DFT results

ordered Ta0.5Nb0.5N (P-6), +1% uniaxial strain along [0001] by r²SCAN -> calculated energy gap 0.0 eV
La2Ti2O5Se (P4/mmm) by HSE03 -> calculated energy gap 0.0 eV